Simulation summary

Formula, Case, Method, QTAIM atomic charge of O in the ground state [e]
monoclinic zirconium dioxide, "O self-interstitial neighboring Ti at the Zr position, charge +2, atom: O with 2 O at 1.46 to 1.48 Å, 1 Ti at 2.22 Å and 1 Zr at 2.69 Å, part of the defect", r2SCAN, -0.14